Calculated properties

LaSc₂Pd₄Al (R3̄m) by r2SCAN meta-GGA => resistivity times mean free path along worst axis 21.8 ×10⁻¹⁶ Ω m²
V₃Al₇ (C2/m) by r2SCAN meta-GGA => resistivity times mean free path along worst axis 32.9 ×10⁻¹⁶ Ω m²
MoRhP₂ (P6₃/mmc) by r2SCAN meta-GGA => resistivity times mean free path along worst axis 13.7 ×10⁻¹⁶ Ω m²
Y₂Mn₅B₄ (Fmmm) by r2SCAN meta-GGA => resistivity times mean free path along worst axis 31.7 ×10⁻¹⁶ Ω m², spin polarisation of current 15 %
Sc₄MgHf (P4/mmm) by r2SCAN meta-GGA => resistivity times mean free path along worst axis 157 ×10⁻¹⁶ Ω m²
Zr4TiZn3 (P4/mmm) by r2SCAN meta-GGA => resistivity times mean free path along worst axis 36.9 ×10⁻¹⁶ Ω m²
La₃Ir₂Ga₄ (C2/m) by r2SCAN meta-GGA => resistivity times mean free path along worst axis 28.6 ×10⁻¹⁶ Ω m²
FeBi2 (I4/mcm) by r2SCAN meta-GGA => resistivity times mean free path along worst axis 26.6 ×10⁻¹⁶ Ω m²
Fe₂Co₅AlB₂ (P4/mbm) by r2SCAN meta-GGA => resistivity times mean free path along worst axis 27.7 ×10⁻¹⁶ Ω m², spin polarisation of current 72 %
CsAuGa₂ (Cmcm) by r2SCAN meta-GGA => resistivity times mean free path along worst axis 123 ×10⁻¹⁶ Ω m²
Tb₁₁Ni₄In₉ (Cmmm) by r2SCAN meta-GGA => resistivity times mean free path along worst axis 57.7 ×10⁻¹⁶ Ω m²
CaInSe₂ (P4/mmm) by r²SCAN+rVV10 => resistivity times mean free path along worst axis 25.4 ×10⁻¹⁶ Ω m²
Mn₂CrSe₃S (Cm) by r2SCAN meta-GGA => resistivity times mean free path along worst axis 68.7 ×10⁻¹⁶ Ω m²
Ag₃Al₄ (I4mm) by r2SCAN meta-GGA => resistivity times mean free path along worst axis 14.5 ×10⁻¹⁶ Ω m²
Hf₂Mn (P3̄m1) by r2SCAN meta-GGA => resistivity times mean free path along worst axis 60.7 ×10⁻¹⁶ Ω m²
Hf₂Au₂Zn₁₅ (R3̄m) by r2SCAN meta-GGA => resistivity times mean free path along worst axis 20.4 ×10⁻¹⁶ Ω m²
TiV₄W₅ (P4/mmm) by r2SCAN meta-GGA => resistivity times mean free path along worst axis 10.9 ×10⁻¹⁶ Ω m²
Zr₂InC MAX phase by r2SCAN meta-GGA => resistivity times mean free path along worst axis 76.1 ×10⁻¹⁶ Ω m²
Ti₃VC₂ (Imma) by r2SCAN meta-GGA => resistivity times mean free path along worst axis 18.8 ×10⁻¹⁶ Ω m²
Ti6GaC3 (P21/m) by r2SCAN meta-GGA => resistivity times mean free path along worst axis 50.3 ×10⁻¹⁶ Ω m², spin polarisation of current 15 %
Y₂Ni₃CuP₄ (P4̄m2) by r2SCAN meta-GGA => resistivity times mean free path along worst axis 29.5 ×10⁻¹⁶ Ω m²
NiBiAs (Pmn21) by r2SCAN meta-GGA => resistivity times mean free path along worst axis 15.1 ×10⁻¹⁶ Ω m²
YInSn₂ (I4/mmm) by r2SCAN meta-GGA => resistivity times mean free path along worst axis 17.0 ×10⁻¹⁶ Ω m²
La₆PtBi₂ (P6̄2m) by r²SCAN+rVV10 => resistivity times mean free path along worst axis 62.5 ×10⁻¹⁶ Ω m², spin polarisation of current -6 %
Ni₉SnSi₂ (P4/mmm) by r2SCAN meta-GGA => resistivity times mean free path along worst axis 43.5 ×10⁻¹⁶ Ω m², spin polarisation of current 14 %
CoNi2Pd (R3m) by r2SCAN meta-GGA => resistivity times mean free path along worst axis 12.7 ×10⁻¹⁶ Ω m², spin polarisation of current 34 %
YCoAl₅ (P4/mmm) by r2SCAN meta-GGA => resistivity times mean free path along worst axis 40.6 ×10⁻¹⁶ Ω m²
Ni12InSb3 (P4/mmm) by r2SCAN meta-GGA => resistivity times mean free path along worst axis 31.7 ×10⁻¹⁶ Ω m²
Nb₂Cr₃Al (R3̄m) by r2SCAN meta-GGA => resistivity times mean free path along worst axis 15.3 ×10⁻¹⁶ Ω m²
La₂CuAu₃Ga₄ (P4̄m2) by r2SCAN meta-GGA => resistivity times mean free path along worst axis 21.0 ×10⁻¹⁶ Ω m²
Mn₃SbO₈ (P6₃mc) by r²SCAN+U => resistivity times mean free path along worst axis 65.8 ×10⁻¹⁶ Ω m², spin polarisation of current 100 %
Sr₄Mg₃Ir₂ (C2/m) by r2SCAN meta-GGA => resistivity times mean free path along worst axis 40.9 ×10⁻¹⁶ Ω m²